Computed values

formula & space group & case & theory & remark & ΔE$_{f}$ [eV atom⁻¹] \\
\hline
Sb$_{4}$GaVS$_{10}$ & Cm, monoclinic & - & PBE & - & -0.3 \\
PbZnS$_{2}$ & R3m, rhombohedral & - & PBE & - & -0.5 \\
FeAg$_{7}$As$_{4}$ & C2/c, monoclinic & - & PBE & - & 0.1 \\
SrCoSn$_{2}$O$_{6}$ & C2/c, monoclinic & - & PBE+U & - & -2.1 \\
ordered MoSe$_{0.75}$Te$_{1.25}$ & Pm, monoclinic & - & PBE & doubtful: it includes the strain energy of another functional's geometry & -0.3 \\
ordered Rb$_{0.5}$Li$_{0.5}$O$_{4}$Br & R3m, rhombohedral & - & MACE-MPA-0 (machine-learned potential) & doubtful: it includes the strain energy of another functional's geometry & -0.4 \\
K$_{5}$BaCrAs$_{4}$ & Cc, monoclinic & - & PBE & - & -0.5 \\
In$_{2}$GaAsSb$_{2}$ & C2, monoclinic & C2 ordered phase, 56% dissimilar pairs & PBEsol & - & 0.0 \\
ordered MoS$_{1.5}$Te$_{0.5}$ & P3m1, trigonal & - & LDA & doubtful: it includes the strain energy of another functional's geometry & -0.9 \\
Cs$_{4}$BiTaCl$_{12}$ & P$\bar{3}$m1, trigonal & - & PBE & - & -1.6 \\
ordered PdNi$_{3}$Ge$_{3.5}$Si$_{0.5}$ & Pm, monoclinic & - & PBEsol & - & -0.4 \\
Ru2Mo & C2/c & - & PET-MAD-S 1.6 (machine-learned potential) & - & 0.0 \\